{"formula": "p(2×2)-reconstructed Si(100) slab (initially adsorbate-free, tilted dimers) with F added at a surface density of 13.5 nm⁻²", "case": "recoil ejection of F from the surface, outermost F atom with 1 F-Si bond to the surface, recoil along the outward surface normal, 1.18 nm² cell, 0 K", "xc": "HSE06 on r2SCAN geometries", "remark": "the same calculation in r2SCAN missed its lab check on differences between elements' cohesive energies", "ΔE for removal of neutral F to infinity (all atoms frozen) [eV]": 5.63}